HSE06 on r2SCAN geometries predicts that the γ-line for a rigid shift of 1/2[1-10] on the (111) plane of Al1 Sb1 [F-43m, no. 216] (in the shuffle set, with 2×10²⁰ free electrons per cm³) (remark: not checked against measurements) has a unstable stacking fault energy (also relaxed sideways) of 874 mJ/m².
r2SCAN+rVV10 gives SiH4 adsorbed on hydroxylated m-ZrO2(001), 7.5 bridging OH nm⁻² (coverage 0.93 per nm², intact) a net Bader charge on the adsorbate of 0.01 e and a vacuum level shift on adsorption of -0.08 eV.
RPBE//rev-vdW-DF2 gives the elementary step Ta(CH2)(CH3)* + * → Ta(CH3)* + CH2* on Si-terminated TaSi2(10-12) (remark: this method puts whole depositions too far uphill; the surface itself rearranges) a reaction energy (each species adsorbed separately) of 0.09 eV.
scalar-relativistic PBE0 gives an isolated neutral S–Sr atom pair (lowest electronic state found, head-on collision, by centre-of-mass energy) (remark: not checked against measurements) a distance of closest approach (at 1000 eV) of 0.529 Å and a distance of closest approach (at 3000 eV) of 0.3537 Å.
harmonic transition-state theory on rev-vdW-DF2 predicts that the reaction Rh(cod)(Cp)* → Rh(cyclo[CH2CH2CHCHCH2CHCHCH])(Cp)* + H* on Rh(111) precovered with 10.2 H per nm² (1.57 nm² cell, cod: 1,5-cyclooctadiene) (remark: this method missed its lab check on clean surfaces' barriers; may be too fast, as any rise to the separated fragments isn't counted) has a log10 of the forward rate constant in s⁻¹ (200 °C) of 6.3, a log10 of the forward rate constant in s⁻¹ (300 °C) of 7.6 and a log10 of the forward rate constant in s⁻¹ (400 °C) of 8.5.
r2SCAN on HSE06 geometries gives interstitial H paired with an O self-interstitial in Hf1 O4 Zr1 [Pc, no. 7] (polar orthorhombic phase, Hf and Zr in alternate (001) planes, charge 0, spin 1/2, about C1 symmetry, nucleus: Hf with 8 O at 2.10 to 2.64 Å, 2.13 Å from the atom with the most spin) (remark: this charge is never the stable one; the isotropic part lacks core polarization) an isotropic ¹⁷⁷Hf hyperfine coupling a of -12.9 MHz and an axial ¹⁷⁷Hf hyperfine coupling b (A∥ = a + 2b) of 0.57 MHz.
r2SCAN+rVV10 predicts that a substrate-free HfO2 film with a thickness of 6 cation layers, cut parallel to the (001) plane of the polar Pca21 crystal (polar axis c, 1×2 cell, with 2 × (OH⁻ added on the positive face and H⁺ added on the negative face), doped with 2 Dy for Hf and 1 O vacancy per 52 Å² cell, dopants in the outermost cation layer at the polarization's positive face) (remark: not checked against measurements; includes a lasting rearrangement of the host) has a solution energy (taking up bixbyite Dy2O3 and giving off monoclinic HfO2) of -0.307 eV per Dy.
r2SCAN+rVV10 predicts that the etch step *Ga + *OH + HF(g) + HF(g) → *Ga-F + HF(g) + H2O(g) (HF turning OH into H2O, with a second HF as the proton's relay, with its F going to Ga) on OH-terminated a-InGaZnO4, 6.9 OH/nm² (1.16 nm² cell) (remark: not checked against measurements; one patch of a glass that a learned potential made; the surface is metastable, as it has a lower form) has a reaction energy (from the separated reactants to the separated products) of -0.34 eV and a reaction energy (from the separated reactants to the separated products, at the best site found) of -0.39 eV.
PBEsol + dilute-defect thermodynamics gives Al3 Ni1 [Pnma, no. 62] (0.2 at.% excess Al) (remark: the same calculation in r2SCAN missed its lab check on diffusion in compounds) an effective activation energy at 300 °C of diffusion by the Al vacancy, formation plus migration (along b) of 2.46 eV, an effective activation energy at 300 °C of diffusion by the Ni vacancy, formation plus migration (along b) of 2.28 eV, an effective activation energy at 300 °C of diffusion by the Al interstitial, formation plus migration (along b) of 2.15 eV and an effective activation energy at 300 °C of diffusion by the Ni interstitial, formation plus migration (along b) of 3.00 eV.
r2SCAN+rVV10 predicts that an isolated Ni atom on suspended single-layer h-BN containing a hexavacancy (one hexagonal ring removed) (where it lands) has a Bader charge of Ni of 0.30 e, a Hirshfeld moment of Ni of 0.08 μB, a net spin moment of 0 μB, a shortest Ni-B distance of 1.88 Å and a shortest Ni-N distance of 1.99 Å.
rev-vdW-DF2 predicts that the reaction Si(CH3)(N(C(CH3)(NCH3))(CH3))* → SiN(C(CH3)(NCH3))(CH3)* + CH3* on Co(0001) (remark: this method missed its lab check) has an activation barrier from the adsorbed reactant of 1.25 eV.
r2SCAN-D4//ωB97X-D3(BJ) gives gaseous SiCl4 (name: silicon tetrachloride) (remark: this method's mean absolute error is over its lab check's limit) a vertical ionization energy of 11.13 eV and an adiabatic electron affinity of 0.85 eV.